Simulation summary

SnCdO2 (P4mm), on the lattice of SnZnO2
functional: PBE+D3
direction-averaged hole mass m_h (harmonic mean): 0.623 m_0